BiP$_2$Y$_3$ (space group No. 164), at 2 gigapascals by HSE06 => calculated energy band gap 0.00 eV
Ti3Pb (space group Pm-3m) by r2SCAN => V/N 18.5 Å³/atom
Au$_2$Ce$_2$O$_2$STe (space group No. 74) by r2SCAN => V/N 20.1 Å³/atom
Au$_6$In$_2$Sn (space group No. 12) by PBEsol => heat of formation -0.12 eV per atom
YGaAl2N4 (space group C2/m), on the lattice of InGaAl2N4 by TASK => calculated energy band gap 2.80 eV
NiAlAsSe (space group R3m) by PET-OMat-S (machine-learned potential) => incompressibility 70 GPa
C$_2$H$_8$ClNOGe (space group No. 2) by rVV10 => V/N 10.9 Å³/atom
MoZr2TiN2 (space group Amm2) by PET-OMat-S (machine-learned potential) (remark: without LO-TO splitting) => highest-frequency Γ mode without LO–TO splitting 589 cm^-1
CdZn4SeTe4 (space group Cm) by SevenNet-l3i5 (machine-learned potential) => V/N 29.6 Å³/atom
MnO$_6$RaTe (space group No. 149), at 2 gigapascals by PBEsol => unit cell dimension a 5.106 Å, cell parameter along the c axis 5.869 Å, density 6.322 g/cm³, average nearest-neighbor distance 1.993 Å, smallest first-neighbour distance of radium 2.705 Å, longest Ra–neighbour distance in the first coordination sphere 2.705 Å
GaIn$_3$P$_4$ (space group No. 166) by r2SCAN (remark: doubtful) => density of states within about 0.2 eV of the Fermi energy 0.464 states/eV per atom
Sr3Fe2Ge4O14 (space group C2) by PBE+U => net magnetization 0.00 Bohr magnetons per atom
Mn$_3$Ta$_5$ (space group No. 123) by r2SCAN => heat of formation -0.08 eV per atom
SnU (space group No. 123) by OFR2 (remark: doubtful: it relaxed to a cell whose proportions differ from the given one's by over 8%) => net magnetization 1.60 Bohr magnetons per atom
cinnabar (mercury sulfide), applied [1$\bar{1}$00]–[11$\bar{2}$0] shear of +1.5% by HSE06+D3 => average nearest-neighbor distance 2.367 Å, smallest first-neighbour distance of mercury 2.366 Å, longest Hg–neighbour distance in the first coordination sphere 2.367 Å
BiCuSn (space group No. 107) by LDA => lowest zone-center optical phonon frequency (negative if imaginary) 24.90 cm^-1
Nb$_4$PtRu$_5$ (space group No. 12) by r2SCAN => incompressibility 255 GPa
Hf$_2$O$_8$TiV (space group No. 47) by r2SCAN => V/N 11.3 Å³/atom
orthorhombic cadmium diphosphide, ε$_{biax}$ = +2% in the (100) plane, all other strains zero by GLLB-SC => reciprocal of the direction-averaged inverse hole effective mass 0.642 m₀
Pt$_3$S$_3$Se$_7$Ti$_2$ (space group No. 156), applied [11$\bar{2}$0]–[1$\bar{1}$00] shear of +5.4% by MS-PBEl => density of states within about 0.4 eV of the Fermi energy 0.215 states/eV per atom
Al$_3$As$_3$InP (space group No. 25), uniaxial strain ∥ [001]: -1.6% by HSE06 => calculated energy band gap 1.97 eV
Au$_3$La$_3$Sb$_4$ (space group No. 220) by r2SCAN => V/N 26.6 Å³/atom
Ir$_{10}$NbV (space group No. 12) by r2SCAN => θ$_D$ from the mean sound velocity 448.1 K
Ag$_2$PSbSr$_2$ (space group No. 187), at 1.5 gigapascals by N12 => density of states within about 0.2 eV of the Fermi energy 0.052 states/eV per atom